Q: What does GGA-PBEsol give for a-Ni48Al12O40 (MQ structure, ferromagnetic initial magnetization) (remark: its elements have begun to separate, so it may depend on the cell's size; a learned potential made the glass)?
A: The mean size of an atom's magnetic moment is 0.26 μB and the largest size of an atom's magnetic moment is 1.06 μB.